DFT results

La2YAl3O9 (Cmmm, #65), +1.6% biaxial (001) strain at constant perpendicular cell length | GGA-PBE | calculated E_gap: 3.05 eV